Calculations on substitutional Pd in diamond cubic silicon (Fd$\bar{3}$m) (charge +1, spin 1/2, about C3v symmetry, nucleus: Si with 4 Si at 2.35 to 2.37 Å, 7.83 Å from the atom with the most spin, mean of 3 alike) with r2SCAN on HSE06 geometries (remark: the isotropic part lacks core polarization) yield a Si-29 contact hyperfine constant of -8.63 MHz and an anisotropic part b of the silicon-29 hyperfine interaction (where A∥ = a + 2b) of -1.69 MHz.